First-principles data

ordered W₀.₅Mo₀.₅S₁.₅Se₀.₅ in #156, Fe atom occupying a Mo lattice site, 1 of 4 replaced | r2SCAN | net spin magnetization integrated over the cell 2 μB | maximum atom-resolved spin moment 2.310 μB
Li5Bi in R32 | PBE | average DOS within approximately ±0.2 eV of the Fermi level 0.397 states/eV per atom | C11 16.85 GPa | C12 34.42 GPa | C13 9.43 GPa | C33 44.03 GPa | C44 10.62 GPa
WMoC in P3m1 | PET-MAD-S 1.6 (machine-learned potential) | formation enthalpy -0.1 eV/atom
AlGa2N3 in Imm2, (100) surface, 6.3 Å film | r2SCAN | mean distance to the closest neighbouring atom 1.848 Å | film thickness t from the outermost nuclear positions 4.770 Å | shortest interatomic distance 1.786 Å
ordered Ge₀.₅Si₂.₅N₄ in #6, neutral Si vacancy (site 2 of 5), 28-atom simulation cell | HSE06 | theoretical widest DOS gap near the Fermi level E_F 2.651 eV | theoretical electronic gap between occupied and empty levels 0.839 eV | maximum atom-resolved spin moment 0.633 μB
S₃SeVW in #156, Bi atom occupying a vanadium lattice site, 1 of 4 replaced | PBE+D3(BJ) | average DOS within approximately ±0.4 eV of the Fermi level 0.352 states/eV per atom | spin polarisation near the Fermi level 7.23 % | net spin magnetization integrated over the cell 1.853 μB | maximum atom-resolved spin moment 0.533 μB
ordered Hf₀.₅Zr₀.₅O₂ in #4, (100)-oriented surface, 15.1 Å thick film | SevenNet-0+D3(BJ) (machine-learned potential) | surface energy σ 1.8 J/m2
alpha-Ti in #194, ε_biaxial = +2.4%, strain plane (0001) | PBE | unit cell dimension a 3.004 Å | lattice parameter c 4.562 Å; vs measured: unstrained Ti (α, P63/mmc): a = 2.951, c = 4.684 Å
HfSSe, sheet | HSE06 | E_vac − E_CBM 4.7 eV
F₆Li₂Ti in #136, (001)-oriented surface, 18.1 Å thick film | r2SCAN | E_vac − E_CBM 3.7 eV
InTe in #12 | PBEsol | formation enthalpy -0.3 eV/atom; vs measured: InTe (I4/mcm): formation enthalpy -17.2 kcal/mol, or -0.373 eV/atom (298 K)
ordered Mg₀.₅Zn₀.₅WO₄ in #3, neutral W vacancy (site 2 of 2), 24-atom simulation cell | PBEsol | theoretical widest DOS gap near the Fermi level E_F 2.271 eV | theoretical electronic gap between occupied and empty levels 0.000 eV